DFT results

Crystal & Space group & Theory & Elastic tensor component C$_{44}$ [GPa] & Hill-averaged Poisson ratio & Polycrystalline longitudinal elastic wave velocity v$_{l}$ [km/s] & Transverse sound velocity v$_{t}$ of the polycrystalline aggregate [km/s] & θ$_{D}$^el [K] \\
\hline
HfGeO$_{4}$ & I$\bar{4}$m2, No. 119 & SevenNet-l3i5+D3(BJ) (machine-learned potential) & 42.05 & 0.357 & 5.951 & 2.804 & 405.2 \\